DFT results

- HgW6O18 (space group P6): r²SCAN magnetic moment per atom 0.00 μB per atom
- Re4Si7 (space group P-4c2): r²SCAN magnetic moment per atom 0.00 μB per atom